DFT results

We ran r2SCAN+rVV10 with HSE06 band edges on Pm-3m ThRh3(100) on Fm-3m CaS(100) (remark: this method failed a lab check: a barrier's change between two metals on one substrate) and found that its barrier height ΦBn is 0.320 eV and its barrier height ΦBp is 3.08 eV.

We ran r2SCAN+rVV10 with HSE06 band edges on rhombohedral GeTe(11-20) contacted by fcc Au(111) (remark: this method failed a lab check: a barrier's change between two metals on one substrate) and found that its barrier height ΦBn is 0.677 eV.

We ran r2SCAN with HSE06 band edges on a NbSi2/InGaAs2(110) Schottky junction (remark: this method failed a lab check: a barrier's change between two contacts on one III–V crystal; this method failed a lab check: a barrier's change between two nitrides or other such compounds on Si or Ge) and found that its barrier height ΦBn is -0.0309 eV and its barrier height ΦBp is 0.550 eV.

When a C49-TiSi2/BP(001) Schottky junction is calculated with r2SCAN with HSE06 band edges (remark: this method failed a lab check: a barrier's change between two contacts on one III–V crystal; this method failed a lab check: a barrier's change between two nitrides or other such compounds on Si or Ge), the barrier height ΦBn is 0.942 eV and the barrier height ΦBp is 1.00 eV.

When chalcopyrite CuAlTe2(110) contacted by fcc Au(111), fit 2 is calculated with r2SCAN+rVV10 with HSE06 band edges (remark: this method failed a lab check: a barrier's change between two metals on one substrate), the barrier height ΦBn is 1.41 eV and the barrier height ΦBp is 0.703 eV.

When monolayer SnO in contact with HfN(100) is calculated with r2SCAN+rVV10 with HSE06 band edges (remark: this method failed a lab check: a barrier's change between two contacts, against spectra), the barrier height ΦBn is 1.33 eV and the barrier height ΦBp is 2.65 eV.

We ran r2SCAN+rVV10 with HSE06 band edges on hexagonal AlN(11-20) contacted by CsCl-type TbZn(110) (remark: this method failed a lab check: a barrier's change between two metals on one substrate; 4f levels left out) and found that its barrier height ΦBn is 2.70 eV and its barrier height ΦBp is 2.94 eV.

When Pt(001) on BeAl2O4(100) (olivine structure) is calculated with r2SCAN+rVV10 with HSE06 band edges, the barrier height ΦBn is 5.55 eV.

When Fd-3m SrPd2(100) on Fm-3m LiBr(100) is calculated with r2SCAN+rVV10 with HSE06 band edges (remark: this method failed a lab check: a barrier's change between two metals on one substrate), the barrier height ΦBn is 2.23 eV and the barrier height ΦBp is 3.90 eV.

When the Si0.8Sc0.2O1.9/4H-SiC interface is calculated with r2SCAN with hybrid band edges (remark: a learned potential made the glass; this method failed a lab check: barrier for electrons), the electron tunneling barrier is 2.89 eV.

When cubic CaSe(100) contacted by TaN(10-10) [P-62m], fit 2 is calculated with r2SCAN+rVV10 with HSE06 band edges (remark: this method failed a lab check: a barrier's change between two metals on one substrate), the barrier height ΦBn is 0.786 eV and the barrier height ΦBp is 2.06 eV.

When trirutile ZnSb2O6(100) contacted by fcc Pt(111) is calculated with r2SCAN+rVV10 with HSE06 band edges (remark: this method failed a lab check: a barrier's change between two metals on one substrate), the barrier height ΦBn is 0.438 eV and the barrier height ΦBp is 2.37 eV.